TaRh2 (Pnma), (001) surface, 16.5 Å film
functional: HISS
work function φ: 4.31 eV

Zr2TaSe5Te (P1), neutral Se vacancy (site 4 of 5), 36-atom cell
functional: rev-vdW-DF2
D(E) averaged from about 0.4 eV below to about 0.4 eV above E_F: 0.391 states/eV per atom

Ni2InSn2, (100) film, about 9 Å thick ({100} on the underlying tetragonal axes), with Si for the outermost Sn
functional: HISS+SOC
theoretical E_g: 0.00 eV

Mn2HfSnO6 (R3)
functional: rev-vdW-DF2+U
maximum local spin moment: 4.625 μB

Y2ScCu3 (P4/mmm), (101) surface, 12.7 Å film
functional: SOGGA
remark: doubtful: it includes the strain energy of another functional's geometry
E_surf: 1.64 J m⁻²

Cs2MgPb (Cmcm), neutral Pb vacancy, 32-atom cell, from the pure elements
functional: r2SCAN+rVV10
formation energy E_f: 2.04 eV

PBr5 (Pbcm), (010) surface, 8.8 Å film
functional: PBEsol
E_surf: 0.05 J m⁻²

Ti2V2GaS8 (No. 44), (110) surface plane, 14.5 Å thick film
functional: PBEsol
D(E) averaged from about 0.2 eV below to about 0.2 eV above E_F: 0.409 states/eV per atom
spin polarization near the Fermi level: -1.81 %
maximum local spin moment: 1.238 μB

Na2LaYSe4 (No. 10), La_Y^0, 32 atoms per supercell, pure elements as reference
functional: N12
remark: doubtful: it includes the strain energy of another functional's geometry
formation energy E_f: -0.38 eV

HfZr2TiSe8 (No. 156), Cl_Se (site 7 of 8), 1 out of 32
functional: r2SCAN+D3(BJ)-ATM+SOC
remark: doubtful: it includes the strain energy of another functional's geometry
substitutional energy: -0.39 eV

Cu5Sb (No. 12), (010) surface plane, 3.7 Å thick film
functional: EV93
work function φ: 3.67 eV

Fe5Ni6Cu (No. 65), (010) surface plane, 10.5 Å thick film
functional: r2SCAN
E_surf: 2.51 J m⁻²

Ti4CoAg (P4/mmm)
functional: HSE06
D(E) averaged from about 0.2 eV below to about 0.2 eV above E_F: 0.461 states/eV per atom
spin polarization near the Fermi level: 12.02 %
maximum local spin moment: 1.554 μB

CoPdNi2 (No. 123)
functional: EAM (force field)
minimum optical phonon frequency ω_min at the Γ point (imaginary modes negative): 110.2 cm⁻¹

Ta2Ti3C5 (No. 166)
functional: LDA
D(E) averaged from about 0.4 eV below to about 0.4 eV above E_F: 0.280 states/eV per atom

tetradymite-type Bi2Te2Se (R-3m), Cd substituting for Bi, 1 in 14
functional: optB88-vdW
remark: doubtful: it includes the strain energy of another functional's geometry
substitutional energy: 0.47 eV

Zr2TiSn2Se10 (P3m1), neutral Zr-on-Sn antisite (site 1 of 2), 45-atom cell, from the pure elements
functional: r2SCAN+D3(BJ)
formation energy E_f: -2.73 eV

La8AuZn2 (No. 12), (010) surface plane, 7.8 Å thick film
functional: HSE06
D(E) averaged from about 0.2 eV below to about 0.2 eV above E_F: 0.917 states/eV per atom

CaPdCuZn (R3m), (11-20) surface, 4.3 Å film
functional: HSE06
remark: doubtful
work function φ: 3.85 eV

InGa2AlS6 (C2/c), (001) surface, 6.2 Å film
functional: r2SCAN
valence band maximum below the vacuum level: 6.63 eV

Ni5Pt4 (No. 139)
functional: EAM (force field)
bulk elastic modulus: 205 GPa

Ti3VC2N2 (No. 12), (010) surface plane, 6.0 Å thick film
functional: mBEEF
work function φ: 3.84 eV

LaRhSb2 (No. 12)
functional: PBEsol
D(E) averaged from about 0.4 eV below to about 0.4 eV above E_F: 0.731 states/eV per atom

cubic perovskite RbMgCl3, V_Cl^0, 40 atoms/cell
functional: PBEsol
net magnetic moment of the simulation cell (spin only): 1 μB
maximum local spin moment: 0.065 μB